* V4Mn5 (space group I4/mmm), +3% shear strain between [001] and [100]: PET-OMat-S (machine-learned potential) energy relative to the unstrained cell 3.012 meV/atom, shear stress 2.748 GPa
* trigonal In5Ga3Se8 (space group No. 156), ε = +2% along [11-20], all other strain components zero: r2SCAN+D3(BJ) energy relative to the unstrained cell 2.497 meV/atom, uniaxial stress, positive in tension 1.486 GPa
* tetragonal K3In2Br5 (space group No. 139), -1.2% (100) biaxial strain: r2SCAN meta-GGA energy relative to the unstrained cell 1.028 meV/atom, mean in-plane stress, positive in tension -0.353 GPa
* tetragonal Sc4ZrN5 (space group No. 87), -1% (100) biaxial strain: PET-MAD-S 1.6 (machine-learned potential) energy relative to the unstrained cell 3.673 meV/atom, mean in-plane stress, positive in tension -5.204 GPa
* L12-ordered Fe3Pt, uniaxial strain ε = +4.5% along [110]: r2SCAN meta-GGA (remark: doubtful) energy relative to the unstrained cell -20.48 meV/atom
* monoclinic Sn3Si3N8 (space group No. 5), uniaxial strain ε = +1.5% along [001]: r2SCAN meta-GGA energy relative to the unstrained cell 1.276 meV/atom, uniaxial stress, positive in tension 2.386 GPa
* tetragonal WGe2 (space group No. 139), -2.4% (110) biaxial strain: MACE-MPA-0 (machine-learned potential) energy relative to the unstrained cell 27.75 meV/atom, mean in-plane stress, positive in tension -12.88 GPa
* tetragonal VNi (space group No. 123), uniaxial strain ε = -0.5% along [001]: MEAM (force field) energy relative to the unstrained cell 0.321 meV/atom, uniaxial stress, positive in tension -1.668 GPa
* CdSn4Se5 (space group I4/m), +0.75% biaxial strain in the (001) plane: rMS-RPBEl (remark: doubtful: the cells may differ in a second way, such as a distortion that only some of them made, so their differences needn't come from the stated change) energy relative to the unstrained cell 0.676 meV/atom, mean in-plane stress, positive in tension 0.845 GPa
* AlB2-type ZrB2, uniaxial strain ε = -1% along [0001]: SevenNet-l3i5 (machine-learned potential) energy relative to the unstrained cell 1.214 meV/atom, uniaxial stress, positive in tension -3.778 GPa
* TiP-type HfAs (space group P63/mmc), +3% biaxial strain in the (0001) plane, other dimensions held: PET-OMat-S (machine-learned potential) energy relative to the unstrained cell 27.27 meV/atom, mean in-plane stress, positive in tension 6.778 GPa
* orthorhombic Ga4Al3N3As4 (space group No. 44), (010) plane strained biaxially by +3%, remaining dimensions unchanged: r2SCAN meta-GGA energy relative to the unstrained cell 22.64 meV/atom, mean in-plane stress, positive in tension 6.686 GPa
* orthorhombic MoCo5 (space group No. 65), -1.5% (100) biaxial strain: MACE-MPA-0 (machine-learned potential) energy relative to the unstrained cell 5.623 meV/atom, mean in-plane stress, positive in tension -5.546 GPa
* orthorhombic Ta2RuPt (space group No. 65), uniaxial strain ε = +0.8% along [001]: MACE-MPA-0 (machine-learned potential) (remark: doubtful) energy relative to the unstrained cell 0.452 meV/atom, uniaxial stress, positive in tension 1.134 GPa
* rhombohedral double perovskite Ba2BiTaO6, under +2.4% shear between [1-100] and [0001]: DFT (PBEsol) energy relative to the unstrained cell 0.473 meV/atom, shear stress 0.865 GPa
* monoclinic Sn8S4SeTe3 (space group No. 12), uniaxial strain ε = -2% along [001]: DFT (PBEsol) energy relative to the unstrained cell 1.841 meV/atom, uniaxial stress, positive in tension -1.084 GPa